{"compound": "Ag₂Bi₂TeSCl₄", "space_group": "Amm2", "method": "DFT-PBEsol", "remark": "doubtful: the cell and its end members may not have kept one structure", "energy relative to the composition-weighted average of AgBiSCl₂ and AgBiTeCl₂ in their Cmcm forms [meV per atom]": -3.957}